[HSE06-D3(BJ)//r2SCAN+rVV10] SiO2(101) (α-cristobalite) with a surface hydroxyl density of 4.9 nm⁻² in the form of single silanols, etch step (*O)2(*S)SiF + HF(g) + NH3(g) → (*O)(*S)SiF2 + *OH + NH3(g) (HF breaking the Si-O back bond, with NH3 as the proton's relay; S in place of one of the site's O neighbours), 1.63 nm² cell (remark: not checked against measurements; a proton is already shared or passed in the adsorbed state): coadsorption energy of the two molecules before reaction (negative = bound) = -1.64 eV